Computed values

Within r2SCAN, a Ga atom (bonded to 4 O; 3.83 Å from the defect) at an O vacancy holding one H (charge -1; as H on metal; the missing O was bonded to 2 Ga and 2 Zn; nearest metals Zn at 1.3 Å, Zn at 1.6 Å, Ga at 2.3 Å, In at 2.8 Å and Ga at 3.2 Å) in InGaZnO<sub>4</sub> (amorphous, quench rate = 3 K/ps) (remark: such values missed their lab check; a learned potential made the glass; it may ionize in a larger cell; metals trap two of the electrons, and in HSE06 such forms are almost never as stable as charge +1; the sign means little, as η is near 1) is found to have a nuclear quadrupole coupling constant C_Q of ⁷¹Ga of 17.9 MHz and an electric field gradient asymmetry parameter of 0.94.

Within HSE06 on r2SCAN geometries, a Ga atom (bonded to 4 O; 3.49 Å from the defect) at an O vacancy holding one H (charge +1; as H on metal; the missing O was bonded to 1 Ga and 3 Zn; nearest metals Ga at 1.8 Å, Zn at 1.9 Å, Zn at 2.4 Å, Zn at 3.0 Å and Zn at 3.2 Å) in amorphous Ga-Zn oxide (Ga:Zn = 1:2) (remark: such values missed their lab check; a learned potential made the glass) is found to have a nuclear quadrupole coupling constant C_Q of ⁷¹Ga of 21.8 MHz.

Within r2SCAN, a Ga atom (bonded to 4 O; 2.39 Å from the defect) at interstitial H (charge +1; as a hydroxyl; nearest metals Zn at 2.4 Å, Ga at 2.4 Å, In at 2.4 Å, Ga at 2.8 Å and In at 2.8 Å) in amorphous indium gallium zinc oxide with an atomic ratio of In:Ga:Zn = 1:2:1 (remark: such values missed their lab check; a learned potential made the glass) is found to have a nuclear quadrupole coupling constant C_Q of ⁷¹Ga of 20.5 MHz and an electric field gradient asymmetry parameter of 0.12.

A Ga atom (bonded to 5 O at 1.83 to 2.00 Å) in amorphous ternary oxide containing indium and gallium in a mole ratio of 1 to 2 (defect-free, quenched sample 1) was studied in HSE06 on r2SCAN geometries (remark: such values missed their lab check; a learned potential made the glass), where its nuclear quadrupole coupling constant C_Q of ⁷¹Ga equals -18.4 MHz.

Within r2SCAN, a Ga atom (bonded to 4 O at 1.80 to 1.94 Å) in amorphous In-Ga-Zn oxide (In:Ga:Zn = 3:1:1) (defect-free, quenched sample 3) (remark: such values missed their lab check; a learned potential made the glass) is found to have a nuclear quadrupole coupling constant C_Q of ⁷¹Ga of 19.4 MHz and an electric field gradient asymmetry parameter of 0.56.

A Ga atom (bonded to 4 O; 3.66 Å from the defect) at an O vacancy holding one H (charge +1; as H on metal; the missing O was bonded to 1 Ga and 3 Zn; nearest metals Zn at 1.7 Å, Zn at 1.8 Å, Zn at 2.6 Å, Ga at 3.2 Å and Ga at 3.2 Å) in amorphous ternary oxide containing gallium and zinc in a mole ratio of 1 to 1 was studied in LAK on r2SCAN geometries (remark: such values missed their lab check; a learned potential made the glass; includes a lasting rearrangement of the glass), where its nuclear quadrupole coupling constant C_Q of ⁷¹Ga equals 15.2 MHz.

A Ga atom (bonded to 5 O; 2.39 Å from the defect) at an O vacancy (charge +2; the missing O was bonded to 3 Ga; nearest metals Ga at 2.1 Å, Ga at 2.4 Å, Ga at 3.0 Å, Ga at 3.2 Å and Ga at 3.5 Å) in Ga<sub>2</sub>O<sub>3</sub> with an amorphous structure was studied in r2SCAN (remark: such values missed their lab check; a learned potential made the glass; the structure isn't a minimum in HSE06; includes a lasting rearrangement of the glass), where its nuclear quadrupole coupling constant C_Q of ⁷¹Ga equals 20.6 MHz and its electric field gradient asymmetry parameter equals 0.17.

Within LAK on r2SCAN geometries, a Ga atom (bonded to 4 O at 1.82 to 1.89 Å) (the higher in coupling of 2 such) in amorphous indium gallium zinc oxide with an atomic ratio of In:Ga:Zn = 2:2:1 (defect-free, quenched sample 4) (remark: such values missed their lab check; a learned potential made the glass) is found to have a nuclear quadrupole coupling constant C_Q of ⁷¹Ga of 24.7 MHz.

Within r2SCAN with semicore states, a Ga atom (bonded to 4 O at 1.83 to 1.92 Å) (the lower in coupling of 2 such) in amorphous Ga-Zn oxide (Ga:Zn = 2:1) (defect-free, quenched sample 1) (remark: such values missed their lab check; a learned potential made the glass) is found to have a nuclear quadrupole coupling constant C_Q of ⁷¹Ga of 15.5 MHz.

Within LAK on r2SCAN geometries, a Ga atom (bonded to 4 O; 3.50 Å from the defect) at interstitial H (charge -1; as H on metal; nearest metals In at 1.9 Å, In at 2.1 Å, In at 2.9 Å, In at 3.0 Å and Zn at 3.4 Å) in amorphous indium gallium zinc oxide with an atomic ratio of In:Ga:Zn = 4:1:1 (remark: such values missed their lab check; a learned potential made the glass; usually not the lowest form at this charge) is found to have a nuclear quadrupole coupling constant C_Q of ⁷¹Ga of 12.4 MHz.

A Ga atom (bonded to 4 O; 3.05 Å from the defect) at an O vacancy (charge +2; the missing O was bonded to 2 In and 1 Ga; nearest metals In at 2.1 Å, In at 2.7 Å, Ga at 3.0 Å, Ga at 3.1 Å and Ga at 3.2 Å) in amorphous ternary oxide containing indium and gallium in a mole ratio of 1 to 1 was studied in r2SCAN (remark: such values missed their lab check; a learned potential made the glass; includes a lasting rearrangement of the glass), where its nuclear quadrupole coupling constant C_Q of ⁷¹Ga equals -14.9 MHz and its electric field gradient asymmetry parameter equals 0.38.

A Ga atom (bonded to 4 O; 3.98 Å from the defect) at an O vacancy holding one H (charge -1; as H on metal; the missing O was bonded to 1 In and 2 Ga; nearest metals Ga at 1.5 Å, Ga at 1.7 Å, In at 2.7 Å, Zn at 3.1 Å and In at 3.5 Å) in amorphous indium gallium zinc oxide with an atomic ratio of In:Ga:Zn = 1:3:2 was studied in HSE06 on r2SCAN geometries (remark: such values missed their lab check; a learned potential made the glass; metals trap two of the electrons, and in HSE06 such forms are almost never as stable as charge +1), where its nuclear quadrupole coupling constant C_Q of ⁷¹Ga equals 9.9 MHz.